Computed values

## zinc-blende GaP [F-43m], Si on Ga's site next to Te on P's site, charge 0, atom: Te with 3 Ga at 2.61 Å, part of the defect
PBEsol ΔSCF on r2SCAN geometries results
remark: such values missed their lab check, which had only other elements; one k-point can split like atoms by about 0.3 eV
core-level Te 3d binding-energy shift (relative to Te on P's site at charge +1): -0.72 eV

## CdTe (cadmium telluride), H interstitial defect complexed with As at the Te position, charge 0, atom: Te with 4 Cd at 2.78 to 2.86 Å, 3.8 Å from the defect
r2SCAN ΔSCF results
remark: such values missed their lab check, which had only other elements
core-level Te 3d binding-energy shift (relative to the perfect crystal): 0.13 eV
initial-state part of the Te 3d shift (relative to the perfect crystal): 0.13 eV
final-state (screening) part of the Te 3d shift (relative to the perfect crystal): 0.00 eV